Calculated properties

The (111) surface of Sr2Rh5B4 in Fmmm (ending in Rh over Sr) was studied in DFT-r2SCAN, where its electron work function equals 3.27 eV.

Within DFT-r2SCAN, Ti2Si(101) surface in I4/mcm (Ti-terminated, with Si beneath) is found to have an electron work function of 3.57 eV.

C40 niobium disilicide(10-11) surface (Si-terminated, with NbSi beneath) was studied in DFT-r2SCAN, where its electron work function equals 4.50 eV. As measured, NbSi2 (P6222) has a work function of 4.19 eV (298 K).

Within DFT-r2SCAN, rutile ruthenium(IV) oxide(101) surface (O-terminated, with Ru beneath) is found to have an electron work function of 5.31 eV. When RuO2 (P42/mnm) is measured, the work function is 5 eV.